Simulation summary

Within PET-OMat-S (machine-learned potential), Eu2CoAg (P4/mmm) is found to have an arithmetic mean of the Voigt and Reuss shear moduli of 18.32 GPa, a Young's modulus E in the Hill approximation of 47.60 GPa, a C<sub>11</sub> of 62.33 GPa, a C<sub>12</sub> of 21.18 GPa, a C<sub>13</sub> of 32.53 GPa and a C<sub>33</sub> of 59.84 GPa.
Within MACE-MPA-0 (machine-learned potential), Y<sub>2</sub>ScGaN<sub>4</sub> (R3m) is found to have an arithmetic mean of the Voigt and Reuss shear moduli of 81.24 GPa, a Young's modulus E in the Hill approximation of 210.8 GPa, a C<sub>11</sub> of 302.6 GPa, a C<sub>12</sub> of 122.3 GPa, a C<sub>13</sub> of 93.19 GPa and a C<sub>33</sub> of 336.9 GPa.
Ba<sub>2</sub>MnNiO<sub>6</sub> (P4/mmm) was studied in MACE-MPA-0 (machine-learned potential), where its arithmetic mean of the Voigt and Reuss shear moduli equals 66.89 GPa, its Young's modulus E in the Hill approximation equals 163.4 GPa, its C<sub>11</sub> equals 181.3 GPa, its C<sub>12</sub> equals 51.43 GPa, its C<sub>13</sub> equals 61.64 GPa and its C<sub>33</sub> equals 168.9 GPa.
CdZnSe2 (P-4m2) was studied in SevenNet-l3i5+D3(BJ) (machine-learned potential), where its arithmetic mean of the Voigt and Reuss shear moduli equals 14.61 GPa, its Young's modulus E in the Hill approximation equals 40.27 GPa, its relative energy E<sub>rel</sub> (reference: R3m structure) equals -11.86 meV atom⁻¹, its Hill-averaged Poisson ratio equals 0.378, its longitudinal wave speed c<sub>L</sub> in a polycrystal equals 3.697 km/s and its isotropic aggregate V<sub>S</sub> equals 1.638 km/s.
LiPd2Mg (Fm-3m) was studied in PET-OMat-S (machine-learned potential), where its arithmetic mean of the Voigt and Reuss shear moduli equals 35.10 GPa, its Young's modulus E in the Hill approximation equals 92.38 GPa, its C<sub>11</sub> equals 112.0 GPa, its C<sub>12</sub> equals 69.44 GPa, its C<sub>44</sub> equals 49.09 GPa and its Hill-averaged Poisson ratio equals 0.316.
Within PET-OMat-S (machine-learned potential), Fe<sub>3</sub>GaBi (R-3m) is found to have an arithmetic mean of the Voigt and Reuss shear moduli of 45.61 GPa, a Young's modulus E in the Hill approximation of 116.6 GPa, a C<sub>11</sub> of 152.0 GPa, a C<sub>12</sub> of 63.94 GPa, a C<sub>13</sub> of 46.72 GPa and a C<sub>33</sub> of 167.6 GPa.
Measurements on RbI (NaCl structure, Fm-3m) at ambient pressure find a Young's modulus of 13.04 GPa (polycrystal, 298 K, Voigt-Reuss-Hill average of single-crystal constants, from single-crystal elastic constants). Measurements on RbI (rock salt, Fm-3m) at ambient pressure find a shear modulus of 4.99 GPa (295 K, Hill average of measured single-crystal constants, ultrasonic pulse). rubidium iodide (RbI) (P6<sub>3</sub>/mmc) (at 1 GPa, starting from the P63/mmc structure) was studied in PBE, where its arithmetic mean of the Voigt and Reuss shear moduli equals 4.99 GPa, its Young's modulus E in the Hill approximation equals 13.39 GPa, its C<sub>11</sub> equals 17.00 GPa, its C<sub>12</sub> equals 12.11 GPa and its C<sub>13</sub> equals 11.22 GPa.
Within MACE-MPA-0+D3(BJ) (machine-learned potential), LaYSc<sub>2</sub>O<sub>6</sub> (P-3m1) is found to have an arithmetic mean of the Voigt and Reuss shear moduli of 62.12 GPa, a Young's modulus E in the Hill approximation of 163.2 GPa, a C<sub>11</sub> of 219.4 GPa, a C<sub>12</sub> of 114.6 GPa, a C<sub>13</sub> of 109.5 GPa and a C<sub>33</sub> of 211.0 GPa.
Within SevenNet-0 (machine-learned potential), GaIn<sub>3</sub>As<sub>2</sub>Sb<sub>2</sub> (P3m1) is found to have an arithmetic mean of the Voigt and Reuss shear moduli of 13.28 GPa, a Young's modulus E in the Hill approximation of 35.73 GPa, a C<sub>11</sub> of 52.09 GPa, a C<sub>12</sub> of 29.32 GPa, a C<sub>13</sub> of 28.99 GPa and a C<sub>33</sub> of 69.88 GPa.
RhCo4 (I4/mmm) was studied in MACE-MPA-0 (machine-learned potential), where its arithmetic mean of the Voigt and Reuss shear moduli equals 103.7 GPa, its Young's modulus E in the Hill approximation equals 267.3 GPa, its C<sub>11</sub> equals 360.8 GPa, its C<sub>12</sub> equals 89.87 GPa, its C<sub>13</sub> equals 180.7 GPa and its C<sub>33</sub> equals 275.8 GPa.
Ag2YInSe4 (I-4) was studied in LDA, where its arithmetic mean of the Voigt and Reuss shear moduli equals 7.17 GPa, its Young's modulus E in the Hill approximation equals 20.66 GPa, its C<sub>11</sub> equals 61.87 GPa, its C<sub>12</sub> equals 53.66 GPa and its C<sub>13</sub> equals 55.98 GPa.
Ti2CuAl (P4/mmm) was studied in PET-OMAD-S (machine-learned potential), where its arithmetic mean of the Voigt and Reuss shear moduli equals 45.88 GPa, its Young's modulus E in the Hill approximation equals 121.1 GPa, its C<sub>11</sub> equals 140.8 GPa, its C<sub>12</sub> equals 81.34 GPa, its C<sub>13</sub> equals 104.8 GPa and its C<sub>33</sub> equals 158.0 GPa.